Computed values

A neutral rhenium antisite on the molybdenum site (Re_Mo) in Mo2VReTe8 (space group Imm2, no. 44) (24-atom simulation cell) was studied in rVV10 (remark: doubtful), where its total spin moment per cell equals 0.176 μ_B and its highest spin magnetic moment among all atomic sites equals 0.058 μ_B.

A substitutional iron impurity at the silicon site (Fe_Si) (site 5 of 5) in triclinic CaSi2O5 (1 of 8 replaced) was studied in PBEsol, where its total spin moment per cell equals 4 μ_B and its highest spin magnetic moment among all atomic sites equals 2.879 μ_B.

Within HSE06, a neutral selenium vacancy defect (Vac_Se) (next to 2 Au, 2 Ba and 2 Gd) in BaGdAuSe3 (space group Cmcm, no. 63) (36-atom simulation cell) is found to have a total spin moment per cell of 42 μ_B and a highest spin magnetic moment among all atomic sites of 6.874 μ_B.

Cu substituting for Si in beta-Y2Si2O7 (space group C2/m) (1 in 6) was studied in PBEsol, where its total spin moment per cell equals 3 μ_B and its highest spin magnetic moment among all atomic sites equals 1.043 μ_B.

Within MS1, Ca2Ni2OF11 (space group P1, no. 1) (dopants far apart) is found to have a total spin moment per cell of 2 μ_B and a highest spin magnetic moment among all atomic sites of 0.780 μ_B.

A substitutional tungsten impurity at the antimony site (W_Sb) in Li3SbS4 (space group I-42m, no. 121) (1 of 8 replaced) was studied in r²SCAN, where its total spin moment per cell equals 1 μ_B and its highest spin magnetic moment among all atomic sites equals 0.525 μ_B.

A substitutional arsenic impurity at the selenium site (As_Se) in ordered CaSe0.5Te0.5 (space group P4/mmm, no. 123) (As doping level: 25%) was studied in LDA (remark: doubtful), where its total spin moment per cell equals 0.000 μ_B.

Within PBEsol, a substitutional molybdenum impurity at the rhenium site (Mo_Re) in scheelite-type RbReO4 (1 of 8 replaced) is found to have a total spin moment per cell of 1 μ_B and a highest spin magnetic moment among all atomic sites of 0.198 μ_B.

Within r²SCAN+rVV10, Se substituting for O (site 3 of 4) in Ba2VO4 (space group P21/c) (1 in 16) is found to have a total spin moment per cell of 4 μ_B and a highest spin magnetic moment among all atomic sites of 0.730 μ_B.

A substitutional nickel impurity at the copper site (Ni_Cu) in NpCu2Ge2 (space group I4/mmm, no. 139) (1 of 10 replaced) was studied in r²SCAN, where its total spin moment per cell equals 19.3 μ_B and its highest spin magnetic moment among all atomic sites equals 3.782 μ_B.

Within LDA, a neutral fluorine vacancy defect (Vac_F) in LiF2H (space group R-3m, no. 166) (32-atom simulation cell) is found to have a total spin moment per cell of 1 μ_B and a highest spin magnetic moment among all atomic sites of 0.199 μ_B.

Within optPBE-vdW, a neutral germanium vacancy defect (Vac_Ge) in ZrGe2Si3N8 (space group Imm2, no. 44) (28-atom simulation cell) (remark: doubtful: the moment doesn't fit the electron count, so bands are partly filled on this k-mesh) is found to have a total spin moment per cell of 1.595 μ_B and a highest spin magnetic moment among all atomic sites of 0.405 μ_B.

Within r²SCAN, a substitutional nitrogen impurity at the oxygen site (N_O) (site 2 of 2) in a sheet of MoO2Cl2 (1 of 8 replaced) is found to have a total spin moment per cell of 1 μ_B and a highest spin magnetic moment among all atomic sites of 0.408 μ_B.

Within r²SCAN+D3(BJ), a substitutional germanium impurity at the nitrogen site (Ge_N) (6-fold site) in ZnHfN2 (space group P3m1, no. 156) (1 of 18 replaced) is found to have a total spin moment per cell of 1 μ_B and a highest spin magnetic moment among all atomic sites of 0.190 μ_B.

A substitutional manganese impurity at the iron site (Mn_Fe) (4-fold site) in CuFe4NiO8 (space group C2/m, no. 12) (Mn doping level: 25%) was studied in r²SCAN+rVV10 (remark: doubtful), where its total spin moment per cell equals 20 μ_B and its highest spin magnetic moment among all atomic sites equals 4.064 μ_B.

A neutral oxygen vacancy defect (Vac_O) (next to 1 U) in a sheet of UB2O6 (27-atom simulation cell) was studied in LDA+U (remark: doubtful), where its total spin moment per cell equals 2 μ_B.

Mo substituting for La in LaTaO4 (space group Cmc21) (1 in 4) was studied in PBEsol, where its total spin moment per cell equals 3 μ_B.

A neutral aluminum vacancy defect (Vac_Al) (site 2 of 3) in ordered In0.5Ga0.125Al0.375N (space group Cm, no. 8) (32-atom simulation cell) was studied in rev-vdW-DF2 (remark: doubtful: the cell, or its vacuum, may be too small for this result), where its total spin moment per cell equals 0.998 μ_B and its highest spin magnetic moment among all atomic sites equals 0.468 μ_B.

Au substituting for Cd (next to 3 O) in Cd3O2S (space group Cc) (1 in 18) was studied in r²SCAN, where its total spin moment per cell equals 1 μ_B and its highest spin magnetic moment among all atomic sites equals 0.290 μ_B.

A substitutional cobalt impurity at the manganese site (Co_Mn) (site 2 of 2) in α-MnMoO4 (1 of 4 replaced) was studied in r²SCAN+rVV10 (remark: not the ground state), where its total spin moment per cell equals 18 μ_B and its highest spin magnetic moment among all atomic sites equals 4.230 μ_B.

A substitutional chlorine impurity at the oxygen site (Cl_O) in AgNCO (space group P2_1/m, no. 11) (1 of 8 replaced) was studied in r²SCAN+D3(BJ), where its total spin moment per cell equals 1 μ_B and its highest spin magnetic moment among all atomic sites equals 0.188 μ_B.

A substitutional vanadium impurity at the germanium site in GeO2 (space group I4/m, no. 87) (V doping level: 12.5%) was studied in r²SCAN, where its total spin moment per cell equals 1 μ_B and its highest spin magnetic moment among all atomic sites equals 0.841 μ_B.

A neutral manganese vacancy defect (Vac_Mn) in Mn2GeI6 (space group P-31m, no. 162) (27-atom simulation cell) was studied in LDA (remark: not the ground state), where its total spin moment per cell equals 23 μ_B and its highest spin magnetic moment among all atomic sites equals 4.590 μ_B.

A neutral oxygen vacancy defect (Vac_O) (site 4 of 7) in ThTa2O7 (space group P-1, no. 2) (40-atom simulation cell) was studied in r²SCAN (remark: doubtful: the moment doesn't fit the electron count, so bands are partly filled on this k-mesh), where its total spin moment per cell equals 0.667 μ_B and its highest spin magnetic moment among all atomic sites equals 0.079 μ_B.

A neutral indium vacancy defect (Vac_In) (site 1 of 2) in ordered In0.6Al0.4N (space group R-3m, no. 166) (40-atom simulation cell) was studied in DD-r²SCANH (remark: doubtful), where its total spin moment per cell equals 0.500 μ_B and its highest spin magnetic moment among all atomic sites equals 0.323 μ_B.

Within PBEsol, a substitutional tin impurity at the iron site (Sn_Fe) in FeAsO4 (space group Pmn2_1, no. 31) (1 of 4 replaced) (remark: not the ground state) is found to have a total spin moment per cell of 14 μ_B and a highest spin magnetic moment among all atomic sites of 3.889 μ_B.

Pt substituting for Zn in wurtzite ZnO (space group P63mc) (1 in 18) was studied in r²SCAN, where its total spin moment per cell equals 2 μ_B and its highest spin magnetic moment among all atomic sites equals 1.050 μ_B.

Within r²SCAN+D4, a neutral Br vacancy in BaClBr (space group Pnma) (24-atom cell) is found to have a total spin moment per cell of 1 μ_B and a highest spin magnetic moment among all atomic sites of 0.046 μ_B.

A substitutional silver impurity at the calcium site (Ag_Ca) in Ca2SnO4 (space group Pbam, no. 55) (1 of 8 replaced) was studied in MS1, where its total spin moment per cell equals 1 μ_B and its highest spin magnetic moment among all atomic sites equals 0.424 μ_B.

A substitutional chromium impurity at the bismuth site (Cr_Bi) in MgBi2O6 (space group P4_2/mnm, no. 136) (1 of 8 replaced) was studied in r²SCAN, where its total spin moment per cell equals 1 μ_B.

A substitutional carbon impurity at the nitrogen site (C_N) in Th2NAsO (space group P3m1, no. 156) (1 of 6 replaced) was studied in r²SCAN, where its total spin moment per cell equals 1.002 μ_B and its highest spin magnetic moment among all atomic sites equals 0.311 μ_B.

A neutral manganese antisite on the strontium site (Mn_Sr) (site 3 of 3) in Sr3Mn2FeO9 (space group P3m1, no. 156) (45-atom simulation cell) was studied in HISS, where its total spin moment per cell equals 17 μ_B and its highest spin magnetic moment among all atomic sites equals 4.009 μ_B.